A Si atom (bonded to 3 O at 1.61 to 1.63 Å and 1 Si at 2.35 Å; 1.3 Å from the defect's centre; 4.8 Å into the amorphous SiO2 from the interface) at an O vacancy (charge 0; 4.4 Å into the amorphous SiO2 from the interface) in a stack of SiO2 film on (11-20)-oriented 4H-SiC was studied in HSE06 ΔSCF (remark: atoms' shifts narrowly missed their lab check; one small model of the interface; the frozen core made Si's shifts 12% too large in test molecules), where its Si 2p binding energy shift with respect to the same atom without the defect equals -0.47 eV.
A Si atom (bonded to 1 P at 2.34 Å and 3 Si at 2.35 to 2.40 Å; bonded to the added P; 0.8 Å into the Si from the interface) at a Si dangling bond (backed by two O and one Si) with P in place of the Si (charge 0; 1.5 Å into the amorphous SiO2 from the interface) in a stack of SiO2/Si(110) was studied in r2SCAN ΔSCF on HSE06 geometries (remark: atoms' shifts narrowly missed their lab check; one small model of the interface; the frozen core made Si's shifts 12% too large in test molecules), where its Si 2p binding energy shift with respect to the same atom without the defect equals 0.07 eV.